DFT results

When the InAu2Pd (100) surface (I-4m2, no. 119) (10.3 Å thick) is calculated with DFT (PBEsol), the workfunction is 4.7 eV. We ran r2SCAN+SOC on the (10-10) surface of Rh2In2Sn (P-3m1) (3.8 Å film) and found that its workfunction is 4.3 eV. We ran hybrid DFT (HSE06) on the VNb4C5 (110) surface (C2/m, no. 12) (11.8 Å thick) and found that its workfunction is 3.5 eV. We ran hybrid DFT (HSE06) on the Au6RuHf2 (001) surface (C2/m, no. 12) (18.5 Å thick) and found that its workfunction is 4.5 eV. We ran DFT (LDA) on the (010) surface of NiCo2Se4 (C2/m) (8.9 Å film) and found that its workfunction is 5.2 eV. When the TlNi2Se2 (101) surface (I4/mmm, no. 139) (7.3 Å thick) is calculated with rVV10, the workfunction is 4.9 eV. When the Ni3Pd4TiGe4 (001) surface (P-42m, no. 111) (12.8 Å thick) is calculated with HISS (remark: doubtful), the workfunction is 4.6 eV. When the Cu2BaSi (10-10) surface (P6_3/mmc, no. 194) (10.7 Å thick) is calculated with r2SCAN+SOC, the workfunction is 2.8 eV. We ran DFT (PBEsol) on the RhZnLaGe2 (100) surface (I-4m2, no. 119) (6.2 Å thick) and found that its workfunction is 3.9 eV. We ran DFT (r2SCAN) on the InCu2Ba (10-10) surface (P6_3/mmc, no. 194) (3.9 Å thick) and found that its workfunction is 3.3 eV. When the Al2RhNb (110) surface (P4/mmm, no. 123) (10.4 Å thick) is calculated with DFT (r2SCAN), the workfunction is 4.4 eV. When the SnIn8 (001) surface (I4/mmm, no. 139) (7.5 Å thick) is calculated with DFT (PBEsol), the workfunction is 4.0 eV. When the USeTe (110) surface (Pnma, no. 62) (3.7 Å thick) is calculated with DFT (PBEsol), the workfunction is 4.7 eV. We ran vdW-DF-cx on the (010) surface of ScPt2Si (Cmcm) (9.8 Å film) and found that its workfunction is 3.2 eV. When the Ir2Ti2Ca (100) surface (I4/mmm, no. 139) (4.2 Å thick) is calculated with TASK, the workfunction is 2.6 eV. When a (001) film of SrGe (about 10 Å thick, with Y for the outermost Sr) is calculated with DFT (r2SCAN), the workfunction is 3.1 eV. When the (0001) surface of ScAl2Si2 (P-3m1) (18.5 Å film) is calculated with EV93, the workfunction is 3.8 eV. We ran DFT (r2SCAN) on the Nb2Ti2ZrN5 (110) surface (I4mm, no. 107) (8.7 Å thick) and found that its workfunction is 2.5 eV. When the (110) surface of MoMn2Al (Fm-3m) (6.2 Å film) is calculated with DFT (r2SCAN) (remark: doubtful), the workfunction is 4.5 eV. When the (101) surface of Hf4TiZn5 (P4/mmm) (12.6 Å film) is calculated with DFT (PBEsol), the workfunction is 4.1 eV. We ran DFT (r2SCAN) on the MoNbTaP3 (010) surface (Cm, no. 8) (4.9 Å thick) and found that its workfunction is 4.4 eV. When the Al5Ag4 (100) surface (I4/mmm, no. 139) (12.8 Å thick) is calculated with DFT (LDA), the workfunction is 4.3 eV. We ran HSEsol on the ZnRh5Mo4 (110) surface (P4/mmm, no. 123) (5.8 Å thick) and found that its workfunction is 4.6 eV. We ran hybrid DFT (HSE06) on the Au2Ni4Si7 (001) surface (C2/m, no. 12) (7.5 Å thick) and found that its workfunction is 5.1 eV. When the Sn2Ag4Ba3 (010) surface (C2/m, no. 12) (4.8 Å thick) is calculated with DFT (LDA), the workfunction is 2.4 eV. When the BiSrK (10-10) surface (P6_3/mmc, no. 194) (15.3 Å thick) is calculated with DFT (PBEsol), the workfunction is 3.6 eV. When the AlCuGe (110) surface (F-43m, no. 216) (4.1 Å thick) is calculated with hybrid DFT (HSE06) (remark: doubtful), the workfunction is 4.4 eV. When the ZnZr4Hf (101) surface (P4/mmm, no. 123) (12.2 Å thick) is calculated with DFT (r2SCAN), the workfunction is 3.4 eV. We ran hybrid DFT (HSE06) on the D019 InTi3 (10-10) surface (P6_3/mmc, no. 194) (5.1 Å thick) and found that its workfunction is 3.9 eV. When the InZn2Mg3 (110) surface (P4/mmm, no. 123) (4.6 Å thick) is calculated with DFT (r2SCAN), the workfunction is 3.9 eV. When the La3Ba (11-20) surface (R-3m, no. 166) (11.2 Å thick) is calculated with DFT (r2SCAN), the workfunction is 2.5 eV. When an atomically thin sheet of FeGeOSe (Pca2_1, no. 29) (2-layer stack) is calculated with rVV10 (remark: not the ground state; doubtful: the cells may differ in a second way, such as a distortion that only some of them made, so their differences needn't come from the stated change), the workfunction is 4.5 eV.